crystal	theory	remark	distance to the nearest Pt atom (at the step's foot) [Å]	Bader charge (at the step's foot) [e]	magnitude of its Hirshfeld spin moment (at the step's foot) [μB]
single Zr atom adsorbed at an A-type, square-microfaceted step of Pt(111)	PBEsol	the adatom is metastable, as it's lower once it enters or rearranges the surface	2.56	1.66	0.00